Calculated properties

r2SCAN run on amorphous In-Zn oxide (In:Zn = 1:1), O atom (bonded to 3 In and 1 Zn; 2.86 Å from the defect) at interstitial H (charge +1; as a hydroxyl; nearest metals Zn at 2.3 Å, Zn at 2.3 Å, Zn at 2.6 Å, Zn at 2.9 Å and In at 3.0 Å) (remark: such values missed their lab check; a learned potential made the glass) finished: electric quadrupole coupling constant C_Q of the O-17 nucleus = 2.27 MHz, quadrupole asymmetry parameter η = 0.64
r2SCAN+rVV10 run on ordered Mg0.75Cd0.25Te [P-43m, No. 215], palladium interstitial defect, an ordered alloy (remark: the spin is unsure; a lower state may be missing) finished: number of unpaired electrons in the +1 charge state = 1, number of unpaired electrons in the 0 charge state = 0.0, local magnetic moment on the Pd atom in charge state +1, within its PAW sphere = 0.39 Bohr magnetons
BEEF-vdW on rev-vdW-DF2 geometries run on bare Au(111) surface, ordered monolayer of the carboxylic acid C12H25NO2 (R-COOH → RCOO* + ½ H2, R = 11-aminoundecyl), 5.49 molecules per nm², 2 per cell (remark: not checked against measurements; without the herringbone reconstruction) finished: grafting energy per molecule from the vapour onto the ungrafted surface (favourable when negative) = -0.02 eV, substrate work function before coating = 5.37 eV
LAK + Landauer transport run on Mo substituting for Ni at the Σ9 (221)[1-10] symmetric tilt grain boundary in CsCl-type NiAl, 4.06 solute atoms per nm² (remark: the same calculation in r2SCAN missed its lab check on pure metals' clean boundaries; a lower structure may exist; may not be converged) finished: excess specific resistance relative to the clean boundary = 0.26 fΩ m², specific resistance = 1.44 fΩ m², mean electron reflection probability = 60.4 %, area-normalized Landauer conductance = 0.4192 ×10¹⁵ S/m²
LAK on r2SCAN geometries run on amorphous 2:1:3 indium-gallium-zinc oxide, Zn atom (bonded to 4 O; 2.68 Å from the defect) at interstitial H (charge -1; as a hydroxyl; nearest metals Zn at 2.4 Å, Ga at 2.4 Å, Zn at 2.4 Å, Zn at 2.7 Å and Ga at 3.1 Å) (remark: such values missed their lab check; a learned potential made the glass; it may ionize in a larger cell; metals trap two of the electrons, and in HSE06 such forms are almost never as stable as charge +1) finished: ⁶⁷Zn quadrupole coupling C_Q (eQV_zz/h) = -13.1 MHz
PBEsol on HSE06 geometries run on w-AlN, zirconium-on-aluminum substitution adjacent to a beryllium-on-aluminum substitution, charge +1, spin 1/2, about C1 symmetry, nucleus: Zr with 5 N at 2.02 to 2.90 Å, part of the defect, 3.79 Å from the atom with the most spin finished: net unpaired spin inside the atomic Voronoi polyhedron = 0.000 electrons
HSE06-D3(BJ)//r2SCAN+rVV10 with a CCSD(T) cluster correction run on β-Si3N4(10-10) with 4.5 NH2 and 4.5 NH per nm², etch step (*N)Si(OH)3 + H2O(g) → *NH + Si(OH)4(g) (H2O breaking the last Si-N back bond; once the site has reacted with 2 H2O; the site also has a dative bond to *NH2), 1.32 nm² cell (remark: not checked against measurements) finished: E_ads = E(surface + reactant) − E(surface) − E(reactant) = -0.68 eV, E(separated products) − E(separated reactants) = -0.14 eV, reaction energy ΔE_r (free reactants to adsorbed products, desorption excluded) = -1.55 eV, desorption energy of the gas-phase product = 1.41 eV
rev-vdW-DF2//r2SCAN+rVV10 run on FeF3(01-12), fivefold site, reaction Fe* + 3 F* + 2 Hacac(g) → Fe vacancy + FeF(acac)2(g) + 2 HF(g) at a top Fe atom (originally bonded to 5 F), 1.33 nm² cell (remark: r2SCAN+rVV10 missed its lab check on which materials etch) finished: overall reaction energy per removed atom = 2.93 eV
r2SCAN+rVV10 run on hydroxylated m-HfO2(-111) surface (OH coverage: 2.3 nm⁻² terminal, 2.3 nm⁻² bridging), band of the torsion of OH bonded to Hf (mixed with the Hf-O stretch of OH bonded to Hf; one mode per cell) at the reacting site before the step OH* + MeSO3H → O3SMe* + H2O, 1.3 nm² cell (remark: not checked against measurements) finished: infrared band strength per cell for out-of-plane polarisation = 61 km/mol
r2SCAN run on indium zinc oxide (amorphous, 5 In per 1 Zn), O atom (of a hydroxyl; neighbours Zn at 1.91 Å (which has 5 O), In at 2.10 Å (5 O); H at 1.005 Å; 1.0 Å from the defect) at interstitial H (charge -1; as a hydroxyl; nearest metals Zn at 2.3 Å, Zn at 2.6 Å, In at 2.7 Å, In at 2.7 Å and In at 3.0 Å) (remark: not checked against measurements; a learned potential made the glass; it may ionize in a larger cell; metals trap two of the electrons, and in HSE06 such forms are almost never as stable as charge +1; includes a lasting rearrangement of the glass; without the cell's charged background, about 0.2 eV higher per unit of positive charge; with the core hole its sign may differ) finished: initial-state O 1s binding energy relative to the average for oxygen in the defect-free film = 0.29 eV, O 1s BE shift (initial state only, same atom, defective minus pristine) = -0.04 eV
HSE06 ΔSCF on r2SCAN geometries run on wurtzite GaN [P63mc, No. 186], interstitial gallium adjacent to a cadmium-on-gallium substitution, charge +2, atom: N with 3 Ga at 1.88 to 1.96 Å and 1 Cd at 2.05 Å, 2.1 Å from the defect (remark: such values missed their lab check) finished: N 1s core-level binding energy shift from the defect-free crystal = 0.13 eV
transition-state theory on PBEsol run on one Ni adatom on the Ti(0001) surface biaxially compressed by 1.5% (remark: not checked against measurements; the program warned about an electronic state) finished: Γ_hop per path in the easiest direction at 25 °C = 1.7e+09 s⁻¹, Γ_hop per path in the easiest direction at 100 °C = 7.6e+09 s⁻¹, Γ_hop per path in the easiest direction at 250 °C = 4.2e+10 s⁻¹, Γ_hop per path in the easiest direction at 400 °C = 1.1e+11 s⁻¹
r2SCAN+rVV10 run on otherwise hydrogen-passivated Si0.25Ge0.75(001)-2×1 surface, band of the twist of BH2 bonded to two Si (mixed with the wag of H bonded to B and Si; one mode per cell) at the reacting site after the step B2H6(g) → BH3* + BH3(g) (at the two atoms of one dimer (bare Si and bare Si)), 2.5 nm² cell (remark: not checked against measurements; the product may have lower forms) finished: infrared band strength per cell for out-of-plane polarisation = 0.0 km/mol
PBEsol on HSE06 geometries run on zinc-blende Si0.5Ge0.5, cobalt interstitial defect, an ordered alloy, charge +1, spin 1, about Td symmetry, nucleus: Ge with 4 Si at 2.40 Å, 4.86 Å from the atom with the most spin, mean of 4 alike finished: net unpaired spin inside the atomic Voronoi polyhedron = 0.000 electrons
LAK ΔSCF on r2SCAN geometries run on indium zinc oxide (amorphous, 1 In per 2 Zn), O atom (neighbours Zn at 1.96 Å (which has 4 O), Zn at 1.98 Å (4 O), In at 2.14 Å (5 O), In at 2.46 Å (5 O); 3.73 Å from the defect) at an O vacancy (charge +2; the missing O was bonded to 5 Zn; nearest metals Zn at 2.0 Å, Zn at 2.1 Å, Zn at 2.1 Å, Zn at 2.5 Å and Zn at 2.5 Å) (remark: not checked against measurements; a learned potential made the glass; includes a lasting rearrangement of the glass; without the cell's charged background, about 0.2 eV higher per unit of positive charge) finished: O 1s core-level binding energy shift relative to the O average in the defect-free film = -0.02 eV
ωB97M-V//ωB97X-D3(BJ) run on metathesis reaction VOCl3 + AlI3 → VOCl2I + AlClI2 in the gas phase (remark: not checked against measurements) finished: reaction enthalpy ΔH_r (298 K) = -7.3 kJ/mol, ΔG_rxn (100 °C, 1 bar) = -15.1 kJ/mol, ΔG_rxn (200 °C, 1 bar) = -17.3 kJ/mol, ΔG_rxn (300 °C, 1 bar) = -19.5 kJ/mol, ΔG_rxn (400 °C, 1 bar) = -21.6 kJ/mol